{"formula": "a-SiO₂ with 4.1 surface OH sites per nm²", "case": "band of the bend of CH bonded to two C and Ru (the 4th highest in wavenumber of 4 such; 6 modes per cell) at the reacting site before the step O-H* + O-Ru(C5H5)* → (O)2Ru* + CpH (earlier: RuCp2 binds at O-H and loses Cp as CpH), 1.5 nm² cell", "xc": "rev-vdW-DF2", "remark": "such values missed their lab check in r2SCAN+rVV10; one small patch, and a learned potential made the glass", "intensity-weighted ⟨ν̃_harm⟩ [1/cm]": 823}